Q: What does r2SCAN+rVV10 give for rhombohedral Se₂Ti (R3̄m)?
A: The a-axis length is 3.544 Å, the c lattice constant is 37.09 Å, the theoretical density is 5.081 g/cm3, the average nearest-neighbour interatomic distance is 2.551 Å and the mean bond length at the Se site for 3-fold coordination is 2.552 Å.
In experiments on Se2Ti (hexagonal, P-3m1), the density is 5.26 g/cm³.

Task: estimate the HSE06+D3 result for a sheet of Sc₂Se₃ (parallel-stacked bilayer with Se directly above non-interfacial Se).
Answer: a-axis length 3.858 Å, average nearest-neighbour interatomic distance 2.647 Å, geometric thickness (center to center of the outermost atoms) 15.76 Å and centre-to-centre interlayer spacing 9.528 Å

Task: estimate the r²SCAN result for tetragonal Ni₄Pt (I4/m).
Answer: a-axis length 5.679 Å, c lattice constant 3.604 Å, theoretical density 12.28 g/cm3, average nearest-neighbour interatomic distance 2.485 Å and mean bond length at the Ni site for 12-fold coordination 2.540 Å

Q: What does HSE06+D3 give for a sheet of PSi?
A: The a-axis length is 3.499 Å, the average nearest-neighbour interatomic distance is 2.254 Å and the geometric thickness (center to center of the outermost atoms) is 4.358 Å.

Task: estimate the r2SCAN+rVV10 result for a sheet of At₂Sn (bilayer, parallel stacking, At over Sn).
Answer: a-axis length 4.533 Å, average nearest-neighbour interatomic distance 3.263 Å, geometric thickness (center to center of the outermost atoms) 11.18 Å and centre-to-centre interlayer spacing 7.287 Å

Q: What does GGA-PBEsol give for Co3Pt (I4/mmm)?
A: The a-axis length is 3.610 Å, the c lattice constant is 7.176 Å, the theoretical density is 13.21 g/cm3, the average nearest-neighbour interatomic distance is 2.545 Å and the mean bond length at the Co site for 12-fold coordination is 2.547 Å.

Q: What does r²SCAN give for trigonal CHf₆N (P312)?
A: The a-axis length is 5.593 Å, the c lattice constant is 5.216 Å, the theoretical density is 12.89 g/cm3, the average nearest-neighbour interatomic distance is 2.241 Å and the mean bond length at the Hf site for 2-fold coordination is 2.246 Å.

Q: What does r²SCAN give for tetragonal As₂Ni₂Yb (I4/mmm)?
A: The a-axis length is 4.006 Å, the c lattice constant is 9.903 Å, the theoretical density is 9.203 g/cm3, the average nearest-neighbour interatomic distance is 2.488 Å and the mean bond length at the Ni site for 4-fold coordination is 2.332 Å.